formula; symmetry; theory; calculated VBM–CBM gap [eV]
CoNiCuIn; F4̄3m; PBEsol; 0.00